First-principles data

r2SCAN+rVV10 gives an F atom (bonded to Mo, and to Ti of the surface; one of 2 alike) of intact adsorbed MoF6 on clean anatase TiO2(101) surface (adsorbed at an areal density of 0.86/nm²) (remark: at best metastable, as a reacted form is lower) a bond length F-Mo of 2.01 Å, a bond length F-Ti (to the surface) of 2.06 Å and a height above the adsorbate-free surface's top heavy atom of 1.2 Å.